1. reduced-density amorphous InGaZnO₄ (ρ = 5.24 g cm⁻³), H atom (neighbours Ga at 1.55 Å (which has 3 O); nearest O at 2.72 and 2.72 Å) at an O vacancy holding one H (charge -1; as H on metal; the missing O was bonded to 2 Ga and 1 Zn; nearest metals Ga at 2.0 Å, Ga at 2.2 Å, In at 2.6 Å, Zn at 2.6 Å and Ga at 3.3 Å): HSE06 on r²SCAN geometries (remark: such values missed their lab check, which had only other elements; a learned potential made the glass; it may ionize in a larger cell; metals trap two of the electrons, and in HSE06 such forms are almost never as stable as charge +1) ²H QCC (C_Q) 0.081 MHz, η (EFG) 0.03